DFT results

[PBEsol ΔSCF on r2SCAN geometries] TiN(111)/a-HfO2/TiN(111) stack with 5.2 extra O atoms per nm², Ti atom (bonded to 6 N at 2.07 to 2.16 Å; 2.3 Å into the electrode from the electrode's outer plane) in a stack (remark: atoms' shifts narrowly missed their lab check; one small model of the interface; the stack has a lower, rebuilt form): Fermi-level-referenced Ti 2p3/2 binding energy (calibrated with one measured line) = 455.65 eV, ΔBE (Ti 2p, vs. electrode-interior mean) = 0.00 eV, ΔE_B(Ti 2p, initial state) relative to the electrode interior mean = 0.00 eV, Ti 2p ΔBE (screening contribution, vs. electrode-interior average) = 0.00 eV